Calculated properties

## YScCu2As4 (space group P4mm), (001) surface, ending in Sc over As and, on the other side, ending in 2 As over Y
DFT-r2SCAN results
mean surface excess energy per unit area: 1.29 J m-2
mean direction-averaged surface stress (tensile positive): 0.2 N/m

## trigonal Pt<sub>3</sub>CuAg<sub>2</sub> (space group P-3m1), (0001) slab, Pt-terminated, with Ag, Pt and Cu beneath and, on the other side, Ag-terminated, with Pt and Cu beneath
DFT-r2SCAN results
mean surface excess energy per unit area: 1.26 J m-2
mean direction-averaged surface stress (tensile positive): 3.1 N/m

## orthorhombic Li<sub>2</sub>Nd<sub>2</sub>Si<sub>3</sub> (space group Cmcm), (010) slab, terminated by 2 Li, with Si beneath and, on the other side, Nd-terminated, with 2 Si beneath
DFT-r2SCAN results
mean surface excess energy per unit area: 1.31 J m-2
mean direction-averaged surface stress (tensile positive): 0.8 N/m

## cubic Y<sub>4</sub>RhAl (space group F-43m), (100) slab, terminated by 4 Y, with Y beneath and, on the other side, Y-terminated, with 2 Y beneath
DFT-r2SCAN results
mean surface excess energy per unit area: 1.30 J m-2
mean direction-averaged surface stress (tensile positive): 1.6 N/m

## stibnite Sb<sub>2</sub>S<sub>3</sub>, (201) slab, terminated by 2 Sb, with 2 S, 2 S, S (out of SbS), Sb (out of SbS), Sb, a half-occupied layer of S and 2 S beneath and, on the other side, terminated by a half-occupied layer of S, with S (out of SbS), Sb (out of SbS), Sb and S beneath
r2SCAN+rVV10 results
mean surface excess energy per unit area: 0.29 J m-2
mean direction-averaged surface stress (tensile positive): 0.1 N/m

## Zr2Ru3Sb2 (space group R3m), (01-15) surface, ending in Zr over Ru and Sb and, on the other side, ending in Sb over Ru
DFT-r2SCAN results
mean surface excess energy per unit area: 1.86 J m-2
mean direction-averaged surface stress (tensile positive): 1.8 N/m

## tetragonal NbPd<sub>3</sub>Zn<sub>2</sub> (space group P4/mmm), (001) slab, Zn-terminated, with Pd and Zn beneath and, on the other side, Pd-terminated, with Nb beneath
DFT-r2SCAN results
mean surface excess energy per unit area: 1.62 J m-2
mean direction-averaged surface stress (tensile positive): 1.3 N/m

## tetragonal CdZnSn<sub>2</sub>As<sub>4</sub> (space group I-4), (001) slab, terminated by a half-occupied layer of As, with ZnSn beneath and, on the other side, terminated by a half-occupied layer of As, with CdSn beneath
r2SCAN+rVV10 results
mean surface excess energy per unit area: 0.80 J m-2
mean direction-averaged surface stress (tensile positive): 1.0 N/m